PBEsol on r2SCAN+rVV10 geometries predicts that a free-standing (001) film of 6 cation layers cut from α-PbO2-type (Pbcn) SnO2 (indexed on a 4.7 × 5.7 × 5.2 Å cell, 2×1 cell, with 3 HF taken up on each face per 54 Å² cell) (remark: not checked against measurements) has a γ_surf (mean of both faces, relative to the crystal and free HF at 0 K) of -0.2 J m⁻², an energy above the bulk rutile polymorph (P42/mnm) plus free HF at 0 K of -1.6 meV per cation, a ΔE_bulk of the parent crystal vs. rutile (P42/mnm) of 42.4 meV per cation and a ΔE per adsorbed HF with respect to the clean film (negative when adsorption is favored) of -1.877 eV.

PBEsol predicts that the (223) face of platinum (Fm3̄m, No. 225) (stepped surface with (111) terraces, unreconstructed) (remark: not checked against measurements) has a γ_surf of 2.0 J m⁻². Measurements on Pt (Fm-3m) find a mean surface energy of 2.28 J/m² (at the melting point).

one-shot HSE06 on r2SCAN+rVV10 orbitals and geometries gives a free-standing (010) slab of polar orthorhombic (Pca21) ZrO₂ with 2 cation layers (polarization along c, H₂O adsorbed on both sides, 2 per side per 27 Å² surface cell) (remark: the same calculation in r2SCAN+rVV10 missed its lab check) a γ_surf (mean of both faces, relative to the crystal and free H2O at 0 K) of 0.0 J m⁻².

r2SCAN+rVV10 gives a free-standing (010) film of 6 cation layers cut from polar orthorhombic (Pca21) Hf0.5Zr0.5O2 (polar axis c, Hf and Zr in alternate planes, at -3% biaxial strain, bare) (remark: not checked against measurements; it may have no barrier to the lower form; only metastable) a γ_surf (mean of both faces, relative to the equally strained crystal) of 2.2 J m⁻², an energy with respect to strain-free monoclinic bulk (P21/c) of 695.7 meV per cation, a relative energy (vs. this slab's lowest-energy structure found) of 145 meV per cation and an absolute vacuum-level difference between the two surfaces of 0.02 eV.

one-shot HSE06 on r2SCAN+rVV10 orbitals and geometries predicts that a free-standing (100) film of 6 cation layers cut from antipolar orthorhombic (Pbca) HfO2 (indexed on a 10.0 × 5.2 × 5.0 Å cell, with 2 NH3 taken up on each face per 26 Å² cell) (remark: not checked against measurements) has a γ_surf (mean of both faces, relative to the crystal and free NH3 at 0 K) of 0.6 J m⁻² and a total energy referenced to the bulk monoclinic (P21/c) crystal and isolated NH₃ molecules at T = 0 K of 234.1 meV per cation.